Computed values

SevenNet-0 (machine-learned potential) gives Pb<sub>5</sub>Te<sub>3</sub>SSe in Cm, No. 8 a formation energy from the elements of -0.48 eV per atom.
vdW-DF2 gives Cs<sub>2</sub>SnGeF<sub>2</sub>Br<sub>4</sub> in Pm, No. 6 a formation energy from the elements of -1.92 eV per atom.
HSE06+D3(BJ) gives NbSn<sub>3</sub>S<sub>2</sub>Se<sub>6</sub> in P3m1, No. 156 a formation energy from the elements of -0.36 eV per atom.
MS0 predicts that Ti2HfMo2 in R-3m (remark: doubtful: it includes the strain energy of another functional's geometry) has a formation energy from the elements of -0.10 eV per atom.